DFT results

| Formula | Case | Theory | Remark | Energy of the polarization-reversed state with respect to the starting state, for a fixed dopant arrangement [meV per formula unit] | Spontaneous polarisation along c, taken as half the switched charge [μC cm⁻²] |
|---|---|---|---|---|---|
| Ca/Ta co-substituted Pca2₁ Hf0.5Zr0.5O2 (Ca on 3.12% of cation sites, Ta on 6.25% of cation sites) | zero stress, single Zr15Hf14Ta2CaO64 SQS cell, homogeneous polarization switching with polar and spacer layers interchanged | DFT-r2SCAN | not checked against measurements | 0.4 | 52.0 |